Simulation summary

We ran DSH on C12H16CdN2S8 [C2/m] (-1.6% biaxial strain in the (010) plane) and found that its calculated energy band gap is 3.58 eV.